Ge DB backed by three Ge atoms near the Ge(001)/GeO2 interface, 0.9 Å into the Ge from interface 1, total charge -1, reaction: Ge-H + H in a bond of the channel → bare Ge + H2 | DFT (r2SCAN) (remark: one path at one site in one model; the bonds that change differ from those named; not checked against measurements) | energy of the initial state relative to the neutral dangling bond alone, H2 in the gas and an electron at the conduction edge of Ge 0.75 eV | energy of the transition state relative to the neutral dangling bond alone, H2 in the gas and an electron at the conduction edge of Ge 1.24 eV | energy of the final state relative to the neutral dangling bond alone, H2 in the gas and an electron at the conduction edge of Ge -0.37 eV